brookite (TiO<sub>2</sub>)_8 containing 2 substitutional Hf at Ti positions (one quasi-random cell, stress-free, space group Pc) was studied in r²SCAN+rVV10 (remark: not checked against measurements; the brookite cell's phonons weren't tested), where its average Hf bond length equals 2.061 angstrom, its effective number of neighbours coordinating hafnium equals 5.9, its average Ti bond length equals 1.945 angstrom and its effective number of neighbours coordinating titanium equals 5.6.
the 180° domain wall on (100) in polar orthorhombic (Pca21) HfO<sub>2</sub> (0% a-axis and +1.5% b-axis strain transverse to the polar axis, tetragonal pattern maintained, polar layers in registry) was studied in r²SCAN+rVV10, where its average length of the bonds formed by Hf within a ferroelectric domain equals 2.150 angstrom, its average bond length of Hf at the domain wall equals 2.145 angstrom and its average Hf bond length at the saddle point of domain-wall motion equals 2.157 angstrom.
Hf-substituted anatase TiO<sub>2</sub> (4 Hf on Ti sites per 8 formula units) (SQS, no configurational averaging, zero stress, space group: P21) was studied in r²SCAN+rVV10 (remark: not checked against measurements), where its average Hf bond length equals 2.058 angstrom, its effective number of neighbours coordinating hafnium equals 5.9, its average Ti bond length equals 1.961 angstrom and its effective number of neighbours coordinating titanium equals 5.9.
Within r²SCAN+rVV10, the 180° domain wall on (010) in polar orthorhombic (Pca21) Hf<sub>0.750</sub>Zr<sub>0.250</sub>O<sub>2</sub> (wall without reversal of the tetragonal pattern, polar layer facing polar layer, one random supercell of 216 sites) is found to have an average length of the bonds formed by Hf within a ferroelectric domain of 2.144 angstrom, an average length of the bonds formed by Zr within a ferroelectric domain of 2.157 angstrom, an average bond length of Hf at the domain wall of 2.161 angstrom and an average bond length of Zr at the domain wall of 2.176 angstrom.